- α-cristobalite SiO$_2$ (101) with silanol number α$_{OH}$ = 4.9 nm⁻² (single silanols), Cl atom (in AlCl; bonded to Al) of the adsorbed product of the step O-H* + O-AlCl2* → (O)2AlCl* + HCl (earlier: AlCl3 monomer binds at O-H and loses Cl as HCl), at a coverage of 0.61/nm²: r2SCAN+rVV10 (remark: the product may have lower forms) Cl–Al bond length 2.11 Å, vertical position with respect to the top non-H surface atom prior to adsorption 2.3 Å